Computed values

We ran r²SCAN+D3(BJ) on GaAs5 in Cc and found that its volume is 24.1 Å3/atom.
When MnRuFeAl in F-43m is calculated with PBEsol+SOC (remark: not the ground state), the calculated energy band gap is 0.00 eV.
When MgSc2Rh in P4/mmm is calculated with DFT (LDA) (remark: doubtful), the average vF is 2.902 10⁵ m/s.
When Li2SiWO6 in R3 is calculated with DFT-PBEsol, the me* is 1.30 m_e.
When WIr2 in C2/m (on the lattice of WCo2) is calculated with SCAN+rVV10, the calculated energy band gap is 0.00 eV.
We ran DFT-PBEsol on ZrOsCoGa in F-43m (in the ZrFeCoGa lattice) and found that its bulk modulus B0 is 317 GPa.
We ran PBEsol+DMFT on Hf4NiAs in P4/mcc and found that its highest long-lived on-site d-electron moment in the paramagnetic (PM) phase is 0.071 Bohr magnetons, its maximum equal-time d-shell moment is 1.074 Bohr magnetons and its effective mass enhancement is 1.064.
We ran hybrid DFT (HSE06) on VCu3 in P63/mmc (remark: not the ground state) and found that its average DOS within approximately ±0.2 eV of the Fermi level is 0.338 states/eV per atom, its spin polarisation in the vicinity of the Fermi level is 0.72 %, its polycrystalline shear modulus in the Voigt-Reuss-Hill approximation is 42.32 GPa, its Young's modulus (Voigt–Reuss–Hill average) is 113.0 GPa, its second-order elastic constant C11 is 174.6 GPa and its second-order elastic constant C12 is 108.5 GPa.